Computed values

At the rev-vdW-DF2 level, HfSSe (P3m1) (-4.5% biaxial strain in the (0001) plane) shows an E_strain of 50.55 meV per atom and an average of the two in-plane principal stresses (tension taken as positive) of -7.817 GPa.